{"compound": "bare anatase TiO2(101)", "system": "F atom (bonded to Xe) of intact adsorbed XeF2, coverage 0.86 per nm²", "method": "PBEsol ΔSCF on r²SCAN+rVV10 geometries", "remark": "not checked against measurements; at best metastable, as a reacted form is lower; less sure, as electrons probably drifted into a level that the hole pulls down", "F 1s XPS chemical shift referenced to the F atom bonded to Xe in the free XeF2 molecule [eV]": -0.61}
{"compound": "cubic Sc2O3", "space_group": "Ia-3", "system": "F on O's site next to Mg on Sc's site, charge 0, on the Sc site with 6 O at 2.12 Å, atom: F with 3 Sc at 2.17 to 2.28 Å, 1 Mg at 2.20 Å and 5 O at 2.68 to 2.76 Å, part of the defect", "method": "HSE06 ΔSCF on r²SCAN geometries", "remark": "such values missed their lab check, which had only other elements", "F 1s core-level binding energy shift relative to substitutional F on the O site in charge state +1 [eV]": -0.51}
{"compound": "OH/H-terminated Si0.5Ge0.5(100) (OH on Si and H on Ge of each dimer, alternating sides along the row)", "system": "F atom (bonded to Si of the surface; F-surface Si 1.65 Å) of reacted SF6 (split into F4S (with no bond to the surface) and 2 × F (on Si)), surface concentration Γ = 0.82 nm⁻²", "method": "r²SCAN ΔSCF on r²SCAN+rVV10 geometries", "remark": "not checked against measurements; one random arrangement of the alloy; other products may be lower", "F 1s XPS chemical shift referenced to the F atom bonded to S in the free SF6 molecule [eV]": -4.69, "initial-state contribution to the F 1s core-level shift relative to F bonded to S in gas-phase SF6 [eV]": -1.76, "final-state term of ΔBE(F 1s) vs. gas-phase SF6 (reference F bonded to S) [eV]": -2.93}
{"compound": "bare monoclinic-phase HfO2 (001) substrate", "system": "F atom (bonded to W, and to Hf of the surface; F-W 2.15 Å, F-surface Hf 2.13 Å) of intact adsorbed WF6, surface concentration Γ = 0.95 nm⁻²", "method": "r²SCAN ΔSCF on r²SCAN+rVV10 geometries", "remark": "not checked against measurements; the surface is metastable, as it has a lower form; at best metastable, as a reacted form is lower; a bond of the surface opens", "F 1s XPS chemical shift referenced to the F atom bonded to W in the free WF6 molecule [eV]": -2.17, "initial-state contribution to the F 1s core-level shift relative to F bonded to W in gas-phase WF6 [eV]": -0.93, "final-state term of ΔBE(F 1s) vs. gas-phase WF6 (reference F bonded to W) [eV]": -1.24}
{"compound": "4H-SiC", "space_group": "P63mc", "system": "As on Si's site next to F on C's site, 4H polytype, charge 0, on the Si site with 4 C at 1.89 to 1.90 Å and the C site with 4 Si at 1.89 Å, atom: F with 2 Si at 1.63 to 1.91 Å, part of the defect", "method": "HSE06 ΔSCF on r²SCAN geometries", "remark": "such values missed their lab check, which had only other elements", "F 1s core-level binding energy shift relative to substitutional F on the C site in charge state +1 [eV]": -1.16}
{"compound": "bare (010) β-Ga2O3", "system": "F atom (bonded to Ga of the surface) of reacted hexafluorobutadiene (split into F (on Ga) and C4F5 (on Ga and O)), surface concentration Γ = 0.73 nm⁻²", "method": "HSE06 ΔSCF on r²SCAN+rVV10 geometries", "remark": "not checked against measurements; the surface is metastable, as it has a lower form; other products may be lower", "F 1s chemical shift referenced to F bonded to C in gas-phase C4F6 (F–C 1.31 Å) [eV]": -5.03}
{"compound": "bare (0001) β-Si3N4", "system": "F atom (in BF2; bonded to B) of reacted BF3 (split into BF2 (on N and Si) and F (on Si)), surface concentration Γ = 0.67 nm⁻²", "method": "PBEsol ΔSCF on r²SCAN+rVV10 geometries", "remark": "not checked against measurements; the surface is metastable, as it has a lower form; other products may be lower", "F 1s XPS chemical shift referenced to the F atom bonded to B in the free BF3 molecule [eV]": -1.07}
{"compound": "HfSiO4", "space_group": "I41/amd", "system": "F on O's site next to Ti on Hf's site, charge +1, atom: F with 1 Si at 1.66 Å and 1 Hf at 2.22 Å, part of the defect", "method": "PBEsol ΔSCF on r²SCAN geometries", "remark": "such values missed their lab check, which had only other elements", "F 1s core-level binding energy shift relative to substitutional F on the O site in charge state +1 [eV]": -0.26}
{"compound": "alpha-calcium fluoride", "system": "defect pair of a substitutional sodium impurity at the calcium site and the fluorine self-interstitial, charge 0, atom: F with 3 Ca at 2.30 to 2.32 Å, 1 Na at 2.50 Å and 1 F at 2.89 Å, 2.5 Å from the defect", "method": "r²SCAN ΔSCF", "remark": "such values missed their lab check, which had only other elements", "F 1s BE shift vs. pristine crystal [eV]": -0.44, "F 1s BE shift due to initial-state effects, relative to the perfect lattice [eV]": -0.45, "final-state contribution to the F 1s core-level shift relative to the perfect crystal [eV]": 0.01}
{"compound": "bare GaN(10-10)", "system": "F atom (in F5W; bonded to W; F-W 1.83 Å; one of 3 alike) of the adsorbed product of the step WF6 → WF5* + F*, coverage 1.01 per nm²", "method": "PBEsol ΔSCF on r²SCAN+rVV10 geometries", "remark": "not checked against measurements; the product may have lower forms; less sure, as electrons probably drifted into a level that the hole pulls down", "F 1s XPS chemical shift referenced to the F atom bonded to W in the free WF6 molecule [eV]": -2.87}
{"compound": "bare monoclinic-phase ZrO2 (-111) substrate", "system": "F atom (bonded to W, and to Zr of the surface; one of 3 alike) of intact adsorbed WF6, surface concentration Γ = 0.75 nm⁻²", "method": "PBEsol ΔSCF on r²SCAN+rVV10 geometries", "remark": "not checked against measurements; at best metastable, as a reacted form is lower", "F 1s XPS chemical shift referenced to the F atom bonded to W in the free WF6 molecule [eV]": -2.48}
{"compound": "gaseous sulfur tetrafluoride (SF4)", "system": "F atom (bonded to S; F-S 1.66 Å; one of 2 alike), isolated molecule", "method": "all-electron r²SCAN ΔSCF on r²SCAN+rVV10 geometries", "F 1s XPS chemical shift referenced to the F atom bonded to H in the free HF molecule [eV]": -1.54}
{"compound": "clean Pt(111)", "system": "F atom (bonded to Pt of the surface; one of 2 alike) of reacted XeF2 (split into Xe (on Pt) and 2 × F (on Pt)), surface concentration Γ = 0.94 nm⁻²", "method": "RPBE ΔSCF on r²SCAN+rVV10 geometries", "remark": "not checked against measurements; other products may be lower", "F 1s BE shift (after adding the work function of the surface without adsorbates, reference: F attached to Xe in XeF2 vapor) [eV]": -4.24}
{"compound": "bare, unpassivated (100) TiN", "system": "F atom (bonded to Ti of the surface; one of 3 alike) of reacted ClF3 (split into Cl (on Ti) and 3 × F (on Ti)), surface concentration Γ = 0.86 nm⁻²", "method": "PBEsol ΔSCF on r²SCAN+rVV10 geometries", "remark": "not checked against measurements; other products may be lower", "ΔE_B(F 1s) + Φ(adsorbate-free surface), relative to the average over 3 F bonded to Cl in gaseous ClF3 [eV]": -6.38}
{"compound": "Si(111), with one Cl on each top Si atom", "system": "F atom (in CF2; bonded to C; one of 2 alike) of reacted CF2 (turned into CClF2 (with Cl from the slab, on Si)), coverage 0.87 per nm²", "method": "PBEsol ΔSCF on r²SCAN+rVV10 geometries", "remark": "not checked against measurements; other products may be lower", "F 1s XPS chemical shift referenced to the F atom bonded to C in the free CF2 molecule [eV]": -3.56}
{"compound": "(101) face of alpha-cristobalite SiO2 carrying 4.9 hydroxyls per square nanometre as single silanols", "system": "F atom (in CH3F4W; bonded to W; accepting an H bond from O; one of 4 alike) of the adsorbed product of the step O-WF5* + AlMe3 → O-WMeF4* + AlMe2F (earlier: WF6 binds at O-H and loses F as HF), surface concentration Γ = 0.61 nm⁻²", "method": "PBEsol ΔSCF on r²SCAN+rVV10 geometries", "remark": "not checked against measurements; the product may have lower forms", "F 1s XPS chemical shift referenced to the F atom bonded to W in the free WF6 molecule [eV]": -2.09}
{"compound": "bare Pd(111)", "system": "F atom (bonded to 2 Pd of the surface) of reacted ClF3 (split into Cl (on Pd) and 3 × F (on Pd)), coverage 0.95 per nm²", "method": "r²SCAN ΔSCF on r²SCAN+rVV10 geometries", "remark": "not checked against measurements; other products may be lower", "ΔE_B(F 1s) + Φ(adsorbate-free surface), relative to the average over 3 F bonded to Cl in gaseous ClF3 [eV]": -6.02, "initial-state part of the F 1s shift (relative to F bonded to Cl in gaseous ClF3, a mean over 3 such atoms, after adding the adsorbate-free surface's work function) [eV]": -2.21, "final-state (screening) part of the F 1s shift (relative to F bonded to Cl in gaseous ClF3, a mean over 3 such atoms, after adding the adsorbate-free surface's work function) [eV]": -3.81}
{"compound": "clean W(110)", "system": "F atom (bonded to C, and to W of the surface) of intact adsorbed hexafluoroacetylacetone (enol), surface concentration Γ = 0.88 nm⁻²", "method": "PBEsol ΔSCF on r²SCAN+rVV10 geometries", "remark": "not checked against measurements", "core-level F 1s binding-energy shift (relative to F bonded to C in gaseous Hhfac, a mean over 3 such atoms, after adding the adsorbate-free surface's work function) [eV]": -2.35}
{"compound": "clean C54-TiSi2(001)", "system": "F atom (in CF; bonded to C) of reacted CF2 (split into CF (on Si and Ti) and F (on Ti)), surface concentration Γ = 0.64 nm⁻²", "method": "PBEsol ΔSCF on r²SCAN+rVV10 geometries", "remark": "not checked against measurements; the thin slab distorts; the surface is metastable, as it has a lower form; other products may be lower", "F 1s BE shift (after adding the work function of the surface without adsorbates, reference: F attached to C in CF2 vapor) [eV]": -6.20}
{"compound": "bare Rh(111)", "system": "F atom (in F5W; bonded to W; F-W 1.89 Å) of the adsorbed product of the step WF6 → WF5* + F*, coverage 1.01 per nm²", "method": "PBEsol ΔSCF on r²SCAN+rVV10 geometries", "remark": "not checked against measurements; the product may have lower forms; a charge-transfer final state, so the main line may lie higher", "F 1s BE shift (after adding the work function of the surface without adsorbates, reference: F attached to W in WF6 vapor) [eV]": -4.68}
{"compound": "clean Co(0001)", "system": "F atom (in F5W; bonded to W, and to Co of the surface; F-W 1.95 Å, F-surface Co 2.14 Å; one of 2 alike) of the adsorbed product of the step WF6 → WF5* + F*, surface concentration Γ = 1.19 nm⁻²", "method": "PBEsol ΔSCF on r²SCAN+rVV10 geometries", "remark": "not checked against measurements; the product may have lower forms", "F 1s BE shift (after adding the work function of the surface without adsorbates, reference: F attached to W in WF6 vapor) [eV]": -3.81}
{"compound": "bare Mo(110)", "system": "F atom (in C2H6FSi; bonded to Si, and to Mo of the surface) of reacted SiMe3F (split into C2H6FSi (on Mo) and CH3 (on Mo)), coverage 0.89 per nm²", "method": "r²SCAN ΔSCF on r²SCAN+rVV10 geometries", "remark": "not checked against measurements; other products may be lower", "core-level F 1s binding-energy shift (relative to F bonded to Si in gaseous SiMe3F, after adding the adsorbate-free surface's work function) [eV]": -1.68, "initial-state part of the F 1s shift (relative to F bonded to Si in gaseous SiMe3F, after adding the adsorbate-free surface's work function) [eV]": 1.62, "final-state (screening) part of the F 1s shift (relative to F bonded to Si in gaseous SiMe3F, after adding the adsorbate-free surface's work function) [eV]": -3.30}
{"compound": "gaseous fluorodimethylaluminium (AlMe2F)", "system": "F atom (bonded to Al), isolated molecule", "method": "CCSD(T) with a fixed core hole on r²SCAN+rVV10 geometries", "remark": "its lab check passed, but lacked some of these elements", "F 1s XPS chemical shift referenced to the F atom bonded to H in the free HF molecule [eV]": -2.85}
{"compound": "clean Ru(0001)", "system": "F atom (bonded to Ti, and to Ru of the surface; F-Ti 1.91 Å, F-surface Ru 2.13 Å) of intact adsorbed TiF4, surface concentration Γ = 0.99 nm⁻²", "method": "RPBE ΔSCF on r²SCAN+rVV10 geometries", "remark": "not checked against measurements", "F 1s BE shift (after adding the work function of the surface without adsorbates, reference: F attached to Ti in TiF4 vapor) [eV]": -3.70}